Computed values

Au3In (Pm-3m), neutral Au interstitial, 32-atom cell by DFT-r2SCAN → density of states N(E) averaged over approximately E$_{F}$ ± 0.4 eV 0.285 states/eV per atom